Computed values

Calculations on the reaction SiH2* → Si* + H2(g) (elimination from an adsorbed fragment; the group's H leaves with one of its own H atoms) bridging neighbouring atoms of two dimers in one row (Ge and Ge) on otherwise clean Si(001)-2×1, with its top layer of Ge (2.36 nm² cell) with transition-state theory on rev-vdW-DF2//r²SCAN+rVV10 (remark: not checked against measurements; the reference surface relaxed to a lower form) yield a log10 of the rate constant of crossing the barrier in s⁻¹ (400 °C) of 0.6, a log10 of the rate constant of crossing the barrier in s⁻¹ (600 °C) of 3.6, a log10 of the rate constant of crossing the barrier in s⁻¹ (800 °C) of 5.5 and a log10 of the rate constant of crossing the barrier in s⁻¹ (1000 °C) of 6.9.

With transition-state theory on HSE06-D3(BJ)//r²SCAN+rVV10, we obtain for the reaction GaCl2* → GaCl* + Cl* (decomposition of an adsorbed fragment; the group's Cl moves to a surface Si atom that is three or more bonds from its site, and its Ga atom bonds to a surface Si atom that is two bonds from its site) at the two atoms of one dimer (Si-GaCl2 and Si-Cl) on otherwise clean silicon (001)-(2×1) surface (in-plane supercell area 2.36 nm²) (remark: r2SCAN+rVV10 missed its lab check on barriers; a lower path may exist; a state with two lone dangling bonds may have a lower, spin-polarized form; the reference surface isn't in its lowest form) a log10 of the rate constant of crossing the barrier in s⁻¹ (from an intermediate, 400 °C) of 12.2, a log10 of the rate constant of crossing the barrier in s⁻¹ (from an intermediate, 600 °C) of 12.2, a log10 of the rate constant of crossing the barrier in s⁻¹ (from an intermediate, 800 °C) of 12.3 and a log10 of the rate constant of crossing the barrier in s⁻¹ (from an intermediate, 1000 °C) of 12.3.

Calculations on the reaction O-SiH3* + N2O → O-SiH2(OH)* + N2 (oxidant's insertion; following O-H* + SiH3(NiPr2) → O-SiH3* + HNiPr2; the grafted Si is bonded to one O of the surface) on alpha-cristobalite SiO2 (101) surface, single silanol coverage 4.9 /nm² (in-plane supercell area 1.63 nm²) with transition-state theory on HSE06-D3(BJ)//r²SCAN+rVV10 (remark: not checked against measurements) yield a log10 of the rate constant of crossing the barrier in s⁻¹ (from the adsorbed state, 300 °C) of -6.0 and a log10 of the rate constant of crossing the barrier in s⁻¹ (from the adsorbed state, 400 °C) of -3.3.